Computed values

We ran the Bethe-Salpeter equation for an X-ray absorption spectrum (on r²SCAN's bands) on Ba3SiO5 (I4/mcm) (remark: at one of O's 2 sites) and found that its σ<sub>abs</sub> at the first O K-edge XAS peak (BSE) is 1.90 Mb. When orthorhombic strontium bismuth tantalate (Cmc2<sub>1</sub>) is calculated with the Bethe-Salpeter equation for an X-ray absorption spectrum (on r²SCAN's bands) (remark: at one of O's 5 sites), the σ<sub>abs</sub> at the first O K-edge XAS peak (BSE) is 1.76 Mb. When hexagonal perovskite Ba<sub>5</sub>Ta<sub>4</sub>O<sub>15</sub> is calculated with the Bethe-Salpeter equation for an X-ray absorption spectrum (on r²SCAN's bands) (remark: at one of O's 3 sites), the σ<sub>abs</sub> at the first O K-edge XAS peak (BSE) is 2.06 Mb. When hexagonal YGaO<sub>3</sub> (P6<sub>3</sub>cm) is calculated with the Bethe-Salpeter equation for an X-ray absorption spectrum (on r²SCAN's bands) (remark: at one of O's 4 sites), the σ<sub>abs</sub> at the first O K-edge XAS peak (BSE) is 1.65 Mb. We ran the Bethe-Salpeter equation for an X-ray absorption spectrum (on r²SCAN's bands) on xenotime holmium phosphate and found that its σ<sub>abs</sub> at the first O K-edge XAS peak (BSE) is 2.62 Mb. When alpha-cadmium chromate is calculated with the Bethe-Salpeter equation for an X-ray absorption spectrum (on r²SCAN's bands) (remark: at one of O's 2 sites), the σ<sub>abs</sub> at the first O K-edge XAS peak (BSE) is 2.97 Mb. When perovskite holmium scandate (element: O, site: O1) is calculated with the Bethe-Salpeter equation for an X-ray absorption spectrum (on r²SCAN's bands) (remark: at one of O's 2 sites), the σ<sub>abs</sub> at the first O K-edge XAS peak (BSE) is 1.61 Mb. When SrBiO<sub>2</sub>Br (Cmcm) is calculated with the Bethe-Salpeter equation for an X-ray absorption spectrum (on r²SCAN's bands), the σ<sub>abs</sub> at the first O K-edge XAS peak (BSE) is 2.37 Mb.